crystal & symmetry & case & method & result \\
\hline
MgPt4PdSb & P4/mmm & under biaxial strain of -0.75% in the (001) plane & HSEsol & calculated band gap 0.0 eV \\
NiTa2F12 & P-1 & - & rVV10 & energy of formation -3.1 eV per atom \\
Mn2Fe2Pd3 & Imm2 & - & MACE-MPA-0 (machine-learned potential) & lowest optical phonon at the zone centre (negative if imaginary) 62.52 cm⁻¹ \\
SbTeSe4 & C2/c & - & rev-vdW-DF2 & volume 27 Å³ per atom \\